First-principles data

We ran r2SCAN on the (110) surface of Ti2V2GaS8 (Imm2) (4.8 Å film) and found that its surface energy σ is 0.36 J m⁻².
When a (001)-oriented monoclinic CaIn₃Bi₂ surface (No. 15) (13.4 Å slab) is calculated with PBEsol, the surface energy σ is 0.48 J m⁻².